Simulation summary

| crystal | space group | method | remark | magnetic moment [μ_B/atom] |
|---|---|---|---|---|
| Bi$_{4}$K$_{5}$SbS$_{10}$ | R$\bar{3}$m, no. 166 | r2SCAN+rVV10 | - | 0.00 |
| rock-salt NbC | Fm-3m | r2SCAN+rVV10 | - | 0.00 |
| rhombohedral ZrPbO$_{3}$ | R3c, no. 161 | r2SCAN | - | 0.00 |
| Zr$_{2}$Si | I4/mcm, no. 140 | r2SCAN+rVV10 | - | 0.00 |
| Al$_{5}$AgS$_{8}$ | F$\bar{4}$3m, no. 216 | r2SCAN | - | 0.00 |
| Mg$_{5}$Zn$_{14}$ScO$_{21}$H$_{20}$F$_{19}$ | P1, no. 1 | r2SCAN | - | 0.00 |
| LaLuSb | I4/mmm | r2SCAN | - | 0.00 |
| LiTaW3Se2S6 | P63/mmc | r2SCAN | - | 0.00 |
| NiCo$_{3}$Hf$_{2}$ | R$\bar{3}$m, no. 166 | r2SCAN | - | 0.54 |
| La$_{2}$ON | P4/mmm, no. 123 | r2SCAN | - | 0.00 |
| In$_{2}$Ge$_{2}$S$_{5}$ | P$\bar{3}$m1, no. 164 | r2SCAN+rVV10 | - | 0.00 |
| ordered Hf$_{0.5}$Zr$_{0.5}$Se$_{2}$ | Pmc2$_{1}$, no. 26 | r2SCAN+rVV10 | - | 0.00 |
| LuHf2Ta4N8 | P2/m | PBEsol | - | 0.00 |
| W$_{16}$Ta$_{2}$LiKSe$_{6}$S$_{30}$ | P$\bar{3}$m1, no. 164 | r2SCAN+rVV10 | - | 0.00 |
| Bi2Se3 | P63mc | rev-vdW-DF2 | - | 0.00 |
| Mg$_{6}$Nb$_{5}$O$_{21}$P | Pc, no. 7 | r2SCANh | - | 0.00 |
| InBa$_{2}$As$_{2}$F | I$\bar{4}$2d, no. 122 | r2SCAN+rVV10 | - | 0.00 |
| MoK$_{3}$O$_{5}$ | I4/mcm, no. 140 | r2SCAN+U | the magnetic order is undecided | 0.11 |
| Ti$_{8}$La$_{7}$Sb$_{8}$AsO$_{48}$ | P3, no. 143 | HSE06 | - | 0.00 |
| HfSi$_{3}$S$_{8}$ | P2$_{1}$, no. 4 | r2SCAN+rVV10 | - | 0.00 |
| ZnNi$_{2}$Sr$_{2}$Na | P$\bar{3}$m1, no. 164 | r2SCAN+rVV10 | - | 0.00 |
| Re$_{10}$Ta$_{5}$TiN$_{24}$ | C2/m, no. 12 | r2SCAN | the magnetic order is undecided | 0.00 |
| ordered Mg$_{0.125}$Zn$_{0.875}$O | P3m1, no. 156 | r2SCAN | - | 0.00 |
| khatyrkite (Al$_{2}$Cu) | - | r2SCAN | - | 0.00 |
| Ni3Al2Ge2 | R-3m | PBEsol | - | 0.00 |
| RbInW2O8 | C2/c | r2SCAN | - | 0.00 |
| LaBa$_{2}$SF$_{5}$ | P4/nmm, no. 129 | r2SCAN | - | 0.00 |
| SnRa$_{3}$Si$_{3}$Se | Cm, no. 8 | r2SCAN+rVV10 | - | 0.00 |
| Sn$_{9}$Cu$_{9}$Li$_{17}$Na | P3m1, no. 156 | r2SCAN+rVV10 | - | 0.00 |
| LiCu2Cd2In3Se8 | Pmm2 | r2SCAN+rVV10 | - | 0.00 |
| La6XeO12 | R-3 | r2SCAN+rVV10 | - | 0.00 |
| Be3Ga4Si3B2N12 | Pc | HSE06 | - | 0.00 |